First-principles data

gaseous Hf(NCO)2, name: bis(isocyanato)hafnium by ωB97M-V without VV10//ωB97X-D3(BJ) => net dipole moment 1.32 D
gas-phase dissociative ionization e⁻ + SnCl2(thf) → SnCl2⁺ + THF + 2 e⁻, thf: tetrahydrofuran by B2GP-PLYP-D3(BJ)//ωB97X-D3(BJ) (remark: not checked against measurements) => thermochemical threshold at 0 K 10.90 eV
substrate-free ZrO₂ film with a thickness of 6 cation layers, cut parallel to the (010) plane of the polar Pca21 crystal, polar axis c, with 1 × (3 O replaced by 2 N) on each face per 27 Å² cell by HSE06 on r2SCAN+rVV10 geometries (remark: this method missed its lab check; the k-mesh can miss a band edge) => mean bulk-based ionization potential (IP) of the top and bottom surfaces 6.63 eV
a-InGaO (In:Ga = 1:1), In atom (bonded to 5 O and 1 H; to 6 O without the defect; 2.13 Å from the defect) at an O vacancy holding one H (charge +1; as H on metal; the missing O was bonded to 4 In; nearest metals In at 2.2 Å, In at 2.3 Å, In at 2.4 Å, In at 2.5 Å and In at 3.7 Å) by LAK on r2SCAN geometries (remark: such values missed their lab check, which had only other elements; a learned potential made the glass) => ¹¹⁵In quadrupolar coupling constant C_Q -270 MHz
CuAu-ordered GaAlAs2 in P-4m2, Pb on Al's site, an ordered alloy by DD-RSH-CAM (remark: this method missed its lab check) => highest stable charge q 1 e, lowest charge state that is stable -1 e
otherwise H-covered Si(001)-2×1, strained by −3.0% in its plane, reaction Cl* + H* → HCl(g) (recombinative desorption) at the two atoms of one dimer (Si-Cl and Si-H), 2.22 nm² cell by transition-state theory on r2SCAN+rVV10 (remark: this method missed its lab check on barriers; the products lie above the transition state; the saddle may be that of another motion) => log10 k (k in s⁻¹) at 400 °C -6.1, log10 k (k in s⁻¹) at 600 °C -1.3, log10 k (k in s⁻¹) at 800 °C 1.7, log10 k (k in s⁻¹) at 1000 °C 3.8
step in which adsorbed CCHCHCHC and adsorbed O react to give adsorbed CCHCCHC and adsorbed OH on Ni(111) by harmonic transition-state theory on optB88-vdW//rev-vdW-DF2 (remark: the same calculation in rev-vdW-DF2 missed its lab check on barriers; a much lower path may exist) => log10 of the site-normalized forward rate constant in s⁻¹ at unit coverages, 200 °C -8.4, log10 of the site-normalized forward rate constant in s⁻¹ at unit coverages, 300 °C -4.6, log10 of the site-normalized forward rate constant in s⁻¹ at unit coverages, 400 °C -2.0, common logarithm of the rate constant of the back reaction in s⁻¹ per site, at 300 °C and unit coverages 3.9
Y–Ta pair (neutral atoms, isolated), lowest electronic state found, relative to the separate atoms by scalar-relativistic Hartree-Fock (remark: not checked against measurements) => potential energy of interaction with the atoms 0.35 Å apart 9616.2 eV, potential energy of interaction with the atoms 0.4 Å apart 6598.8 eV, potential energy of interaction with the atoms 0.45 Å apart 4649.5 eV, potential energy of interaction with the atoms 0.5 Å apart 3300.5 eV, potential energy of interaction with the atoms 0.6 Å apart 1724.2 eV, potential energy of interaction with the atoms 0.7 Å apart 979.0 eV
organosilicate glass (SiCOH) with 25% of its bridges as Si-CH₂-Si (Si₃₂C₁₆O₄₈H₃₂ model), reaction Si-O + H2 → Si-H + H-O of one molecule with one Si-O bond, at one 1.63 Å bond picked as typical, with the attacked Si bonded to 4 O, and the leaving O to 2 Si at an angle of 128° to the bond by PBE0-D3(BJ) on r2SCAN+rVV10 geometries (remark: barely checked against measurements; the glass is a bond-switching model; probably about 0.2 eV too low, to judge by coupled cluster on molecules) => saddle-point energy (isolated molecule + pristine glass taken as zero) 2.63 eV, E_act with respect to the molecule's most favorable state next to the bond 2.76 eV
surface step WF* + H* → W* + HF* over Si-terminated WSi₂(112) (tetragonal phase) by r2SCAN+rVV10//rev-vdW-DF2 (remark: this method puts whole depositions too far uphill) => reaction energy for separately adsorbed reactants and products 2.82 eV
Si₃₆N₂₂C₂₈H₅₄ model of a-SiCN:H at 39 at% H, reaction Si-H + HF → Si-F + H2 of one molecule with one Si-H bond, at one 1.5 Å bond picked as typical, with the attacked Si bonded to 1 H, 1 N and 2 C, and the leaving H to 1 Si by PBE0-D3(BJ) on r2SCAN+rVV10 geometries (remark: the glass is a bond-switching model) => calculated zone-centre energy gap of the cell prior to the molecule's arrival 5.46 eV, calculated supercell band gap at Γ with the unreacted molecule nearby 5.45 eV, calculated Γ-point band gap of the cell at the transition state 5.35 eV, calculated E_g(Γ) of the product cell 5.45 eV
a-GaZnO (Ga:Zn = 2:1), O atom (bonded to 2 Ga and 2 Zn; 3.26 Å from the defect) at interstitial H (charge +1; as a hydroxyl; nearest metals Ga at 2.2 Å, Ga at 2.3 Å, Ga at 2.6 Å, Ga at 2.8 Å and Ga at 3.4 Å) by r²SCAN (remark: not checked against measurements; a learned potential made the glass; without the cell's charged background, about 0.2 eV higher per unit of positive charge; with the core hole its sign may differ) => initial-state oxygen 1s core-electron binding energy minus its mean value in the film without defects -0.30 eV, initial-state O 1s core-level binding energy shift relative to the same atom in the defect-free structure 0.12 eV
amorphous form of InGaZnO₄, O atom (neighbours In at 2.12 Å (which has 4 O), Ga at 2.12 Å (6 O), In at 2.13 Å (6 O), In at 2.42 Å (6 O); 2.21 Å from the defect) at an O vacancy (charge +2; the missing O was bonded to 3 In and 1 Ga; nearest metals In at 2.1 Å, Ga at 2.3 Å, In at 2.5 Å, In at 3.0 Å and Ga at 3.3 Å) by r2SCAN ΔSCF (remark: not checked against measurements; a learned potential made the glass; includes a lasting rearrangement of the glass; without the cell's charged background, about 0.2 eV higher per unit of positive charge) => O 1s binding energy relative to the average for oxygen in the defect-free film 0.05 eV
gaseous CuH, name: copper monohydride by CCSD(T)//ωB97X-D3(BJ) (remark: not checked against measurements) => vertical ionization potential 9.49 eV, adiabatic ionization potential 9.48 eV, E(neutral) − E(anion) with both at the neutral equilibrium geometry 0.40 eV, electron affinity (adiabatic) 0.40 eV, vertical photodetachment energy of the anion 0.46 eV
Sc substituting for Al at the coincidence interface of Al3Sc(111) with Si-terminated 3C-SiC(111), most stable site, one antisite atom per 1.16 nm², matched at 4:13 surface cells, rotated by 13.9°, SiC strained by 4.1% and 4.1% by r²SCAN (remark: an idealized interface, with no sites tried inside the SiC) => distance from the Sc antisite atom to the nearest C atom 2.54 Å, distance from the Sc antisite atom to the nearest Si atom 2.68 Å, distance from the Sc antisite atom to the nearest Al atom 2.77 Å, d_min(Sc-Sc) from the antisite atom 2.99 Å, q_Bader(Sc antisite) 1.30 e, Sc-antisite magnetic moment (Hirshfeld) 0.00 μ_B
an O vacancy in amorphous In-Ga-Zn oxide (In:Ga:Zn = 2:3:1), 174-atom sample no. 5 by DD-PBE0 + transition-state theory with r2SCAN prefactors (remark: a learned potential made the glass; not checked against measurements) => log10 of the defect diffusion coefficient in cm²/s for charge state +2 at 100 °C -21.4, log10 of the defect diffusion coefficient in cm²/s for charge state +2 at 200 °C -17.2, log10 of the defect diffusion coefficient in cm²/s for charge state +2 at 300 °C -14.6, log10 of the defect diffusion coefficient in cm²/s for charge state +2 at 400 °C -12.7